Q: What does r2SCAN+rVV10 give for the reaction H2Se(g) → SeH* + H* (dissociative adsorption; SeH goes to the In atom and H to the As atom) at two bonded surface atoms (bare In and bare As) on clean InAs(110) (1.57 nm² cell)?
A: The transition-state Bader charge of the reacting As atom is -0.67 e, the transition-state Bader charge of the reacting In atom is 0.85 e, the transition-state Bader charge of the reacting Se atom is -0.20 e and the transition-state Bader charge of the reacting H atom is 0.04 e.